DFT results

At the RPBE on r2SCAN+rVV10 geometries level, (0001)-oriented wurtzite Al0.67Sc0.33N between short-circuited titanium-terminated TiN(111) electrodes (8 cation planes thick, ordered alloy with zigzag chains of the rarer cation, rock-salt TiN strained to fit the film, single domain, with Y in place of all the outermost cations at its top interface, polarized away from the top interface) (remark: not checked against measurements; the electrode is strained by up to 5.6%; carriers spilled into the film in r2SCAN+rVV10, so barriers and fields reflect a pinned band edge, not the interface) shows a Φn(top interface) − Φn(stoichiometric top interface) of -1.32 eV.
According to r2SCAN+rVV10, a shorted capacitor of polar (Pca21) Hf0.5Zr0.5O2 (001) between Ta-ended TaN(111) electrodes (8 cation planes thick, ordered alloy, rock-salt TaN strained to fit the film, abrupt single-domain model, polarization counted from cubic fluorite, with 1/2 O removed and 1/2 N added for each outermost cation at its top interface, polarized toward the top interface) (remark: not checked against measurements; an electrode reconstructed; a band edge is near the Fermi level in r2SCAN+rVV10, so carriers may spill into the film; electrons in the film probably pin an interface's barrier; an electrode reconstructed in the reference capacitor) has a Φn(top interface) − Φn(stoichiometric top interface) of -1.68 eV.
According to r2SCAN+rVV10, the Mo(110)/wz-Al0.67Sc0.33N(0001)/Mo(110) heterostructure under short-circuit conditions (8 cation planes thick, ordered alloy with zigzag chains of the rarer cation, bcc Mo strained to fit the film, single domain, with Y in place of all the outermost cations at its top interface, polarized away from the top interface) (remark: not checked against measurements; carriers spilled into the film in r2SCAN+rVV10, so barriers and fields reflect a pinned band edge, not the interface) has a Φn(top interface) − Φn(stoichiometric top interface) of -1.49 eV.
According to r2SCAN+rVV10, the TiN/o-Hf0.5Zr0.5O2/TiN stack in short circuit ((001)-oriented Pca2_1 film, Ti-terminated (111) electrodes) (8 cation planes thick, ordered alloy, rock-salt TiN strained to fit the film, abrupt single-domain model, polarization counted from cubic fluorite, with V in place of all the outermost cations and 1/2 O added for each outermost cation at its top interface, polarized toward the top interface) (remark: not checked against measurements; sensitive to spin; the reference film became distorted at an interface) has a Φn(top interface) − Φn(stoichiometric top interface) of 1.52 eV.
At the PBEsol on r2SCAN+rVV10 geometries level, (001)-oriented polar orthorhombic Hf0.5Zr0.5O2 (space group Pca2_1) between short-circuited (110)-oriented molybdenum electrodes (8 cation planes thick, ordered alloy, bcc Mo strained to fit the film, abrupt single-domain model, polarization counted from cubic fluorite, with 1/2 O added for each outermost cation at its top interface, polarized toward the top interface) (remark: not checked against measurements) shows a Φn(top interface) − Φn(stoichiometric top interface) of 0.06 eV.